{"compound": "Si: the Si(001) surface with 1 P and 1 H added, and 3 Si removed, structure ed28ac", "method": "PBEsol", "energy difference ΔE with respect to the starting configuration [eV]": -0.18}